The band of the antisymmetric deformation of CH3 bonded to N (mixed with the antisymmetric deformation of CH3 bonded to C; 6 modes per cell) at the reacting site after the step N-H* + Hf(NEtMe)4 → N-Hf(NEtMe)3* + HNEtMe on Si(100)-(2×1) surface made up of H–Si–Si–NH2 dimers with all NH2 groups on one side of the row (1.2 nm² cell) was studied in GGA-PBEsol (remark: not checked against measurements; the product may have lower forms), where its out-of-plane IR intensity per cell equals 5.1 km/mol.
The etch step (*O)2SiF2 + HF(g) + NH3(g) → (*O)SiF3 + *OH + NH3(g) (HF breaking the Si-O back bond, with NH3 as the proton's relay) on hydroxylated α-quartz SiO2(0001) surface with a geminal silanol density of 9.7 OH/nm² (1.44 nm² cell) was studied in RPBE//r²SCAN+rVV10 (remark: r2SCAN+rVV10 missed its lab check on barriers; a barrierless path may exist; a higher saddle may lie on the way; the saddle covers only a later part of the step; the saddle covers only part of the step), where its backward barrier from the adsorbed product state equals 0.35 eV.